DFT results

formula, symmetry, case, method, density of states within about 0.2 eV of the Fermi level [states/eV per atom], energy relative to the unstrained cell [meV/atom], "mean in-plane stress, positive in tension [GPa]"
La3SnO, Pm-3m, +0.8% biaxial strain in the (001) plane, PBEsol, 0.975, 1.540, 1.215